First-principles data

| Compound | Case | Theory | Remark | Result |
|---|---|---|---|---|
| single Mg atom on free-standing graphene with a V4 pore formed by removing a C atom together with its three nearest neighbours, 6 rim atoms each capped by one H | - | r2SCAN+rVV10 | not checked against measurements; assumes that the spin changes freely | permeation barrier across the sheet, referenced to the landing site 1.01 eV |
| the aqueous cleavage of the Si-O bond of Si(OSiH3)2(OH)-OH (a cluster model of SiO2) by HF2⁻ | 3 further explicit waters, etchant at 1 mol/L, associative path | LC-ωPBE-D3(BJ)/SMD//B3LYP-D4 | this method missed its lab check | G(reactant complex) − G(separated reactants) at 25 °C 15.4 kJ/mol; Gibbs free energy of the first transition state (Si-F bond formation) relative to the separated reactants at 25 °C 58.3 kJ/mol; Gibbs free energy at 25 °C of adduct intermediate Int1 referenced to the infinitely separated reactants 36.8 kJ/mol; ΔG(TS2, 2 H transfers) vs. separated reactants at 25 °C 46.2 kJ/mol; Gibbs free energy change from the separated reactants to the second intermediate, an adduct, at 25 °C 40.5 kJ/mol; Gibbs free energy of the product complex relative to the separated reactants at 25 °C 18.3 kJ/mol |
| amorphous-phase HfSiO4 | reaction Hf-O + NH3 → Hf-NH2 + H-O of one molecule with one Hf-O bond, for one 2.07 Å Hf–O linkage taken as typical, its attacked Hf having 6 bonds to O and its outgoing O having 1 to Si and 2 to Hf, at 100° and 141° to the linkage | r2SCAN+rVV10 | this method missed its lab check on reaction energies; a learned potential made the glass; other bonds change too; the search is unsure in glasses with a metal; the attacked bond doesn't fully break | reaction Gibbs energy at 25 °C and 1 bar partial pressure of each gas 1.13 eV; reaction Gibbs energy at 400 °C and 1 bar partial pressure of each gas 1.79 eV; reaction Gibbs energy at 900 °C and 1 bar partial pressure of each gas 2.63 eV |
| the gas-phase ion-pair formation e⁻ + GeMe3(SMe) → GeMe3⁺ + SMe⁻ + e⁻ | - | B2GP-PLYP-D3(BJ)//ωB97X-D3(BJ) | not checked against measurements | thermochemical onset at 0 K 7.92 eV |
| unimolecular decomposition of GaBr3(C2H4)(g) to GaBr2(C2H4)(g) and Br(g) | - | r2SCAN-D4//ωB97X-D3(BJ) | not checked against measurements | bond strength (BDE, 0 K) 3.38 eV |
| Ti(CH3)Cl3 adsorbed on Al-terminated γ-TiAl(110) | - | optB88-vdW//rev-vdW-DF2 | the same calculation in rev-vdW-DF2 missed its lab check on binding energies | harmonic free energy of adsorption at 10 Pa and 200 °C -0.91 eV; harmonic free energy of adsorption at 10 Pa and 300 °C -0.62 eV; harmonic free energy of adsorption at 10 Pa and 400 °C -0.32 eV |
| the reaction SiCl2I2* → SiClI2* + Cl* on Si-terminated TaSi2(10-12) | - | harmonic transition-state theory on RPBE//rev-vdW-DF2 | - | log₁₀(k_−1/s⁻¹), reverse step, per site with θ = 1 for each reacting adsorbate, T = 300 °C -0.6; log10 of the reactive sticking probability at 300 °C -13.2 |
| CH3N(CH2)CH3(ads) → CH3N(CH)CH3(ads) + H(ads) on the Rh(111) surface | - | rev-vdW-DF2 | this method missed its lab check | activation energy (Ea) relative to the adsorbed reactant state 0.40 eV |
| S phase (Al2CuMg) | J ∥ [100] on (010), single crystal, Fuchs-Sondheimer-type diffuse surfaces with p = 0 | r2SCAN + a Boltzmann size-effect model | not checked against measurements; its bulk resistivity comes from a calculation that missed its lab check | film resistivity ρ at t = 5 nm, T = 295 K 10.5 uOhm cm; film resistivity ρ at t = 10 nm, T = 295 K 8.32 uOhm cm; film resistivity ρ at t = 20 nm, T = 295 K 7.05 uOhm cm |
| amorphous Al2O3 with 7.2 OH per nm² | reaction O-H* + HfCl4 → O-HfCl3* + HCl at a full inhibitor layer of acetic acid (bound by AcOH + OH* → C2H3O2* + H2O; 5.4 per nm²), less one molecule per cell,, 1.11 nm² cell | rev-vdW-DF2//r2SCAN+rVV10 | not checked against measurements; one patch of a glass that a learned potential made; the reference layer relaxed to a lower form; the slab has a lower form | ΔETS (vs. separated reactants) 0.48 eV; barrier height measured from the adsorbed state 1.91 eV; shift of the transition-state energy by the inhibitor, inhibited less uninhibited surface, each at its best site 1.80 eV; reaction energy including product desorption, relative to the separated reactants -0.12 eV |
| Al vacancy on the Al/Sc-terminated (100) surface of L1_2 Al3Sc | unreconstructed surface, lowest-energy termination | PBEsol + transition-state theory with r2SCAN vibrations | the same calculation in r2SCAN missed its lab check on pure metals' adatoms; uses lower magnetic states in which it wasn't relaxed | base-10 logarithm of the defect diffusion coefficient (cm²/s) at 300 °C -21.7; log10 of the mass-transfer surface diffusivity δs·Ds in cm^3/s at 100 °C, stoichiometric composition -56.3; log10 of the mass-transfer surface diffusivity δs·Ds in cm^3/s at 300 °C, stoichiometric composition -38.9; log10 of the mass-transfer surface diffusivity δs·Ds in cm^3/s at 400 °C, stoichiometric composition -34.1 |
| an adatom of Sb on free-standing monolayer GaS | - | HSE | such sites, shapes and spins missed their lab check | total spin magnetisation (q = +2) 1 μB; d_min(Sb–S) in charge state +2 2.51 Å; height of antimony above the surface atomic plane of the 2D layer (charge state +2) 1.80 Å; net atomic charge of Sb from Bader analysis, charge state +2 1.04 e; total spin magnetisation (q = +1) 2 μB; d_min(Sb–S) in charge state +1 2.49 Å |
| rs-AlN with 8.33 cation% Mg and 8.33 cation% Hf | unstressed, disorder represented by a single Al40Mg4Hf4N48 quasirandom cell | r2SCAN+rVV10 | the same calculation in HSE06 missed its lab check | calculated band gap (counting any defect levels) 2.66 eV |
| Mo(PhEt)2 adsorbed on Mo(110) precovered with 0.6 PhEt per nm² | 1.75 nm² cell, PhEt: ethylbenzene | r2SCAN+rVV10//rev-vdW-DF2 | the same calculation in rev-vdW-DF2 missed its lab check on clean surfaces | adsorbate binding energy (negative = attractive) -2.17 eV; E_ads − E_ads(clean surface), positive if weaker 0.35 eV |
| low-density amorphous InGaZnO4 (4.75 g/cm³) | In atom (bonded to 5 O; 3.66 Å from the defect) at an O vacancy holding one H (charge +1; as H on metal; the missing O was bonded to 2 In and 1 Ga; nearest metals Ga at 1.9 Å, In at 2.1 Å, In at 2.5 Å, Ga at 3.3 Å and In at 3.7 Å) | r²SCAN | such values missed their lab check, which had only other elements; a learned potential made the glass | quadrupole coupling constant C_Q of ¹¹⁵In 102 MHz; ηQ 0.23 |
| Ti:HfO2 in the antipolar Pbca phase, 6.25 cation% Ti | in-plane lattice fixed to the polar phase's (001) plane at -2% biaxial strain, most stable orientation of this phase, one Hf30Ti2O64 special quasirandom structure | r2SCAN+rVV10 | - | volume per cation 32.63 Å3; σin-plane, mean (+ tensile, − compressive) 0.8 GPa |